Compound & Space group & System & Functional & Result \\
\hline
vanadium platinum silicide VPt$_2$Si$_3$ & Pmc2$_1$ & under biaxial strain of +2.4% in the (001) plane, other dimensions fixed & r²SCAN & nearest-neighbor distance averaged over all atoms 2.453 angstrom; shortest center-to-vertex distance in the Si coordination polyhedron 2.397 angstrom; distance from silicon to the furthest atom in its first coordination sphere 3.053 angstrom \\
SnSiO4 & Cmmm & +6.75% shear strain between [001] and [010] & r²SCAN & nearest-neighbor distance averaged over all atoms 1.815 angstrom; shortest center-to-vertex distance in the Sn coordination polyhedron 2.013 angstrom; distance from tin to the furthest atom in its first coordination sphere 2.070 angstrom \\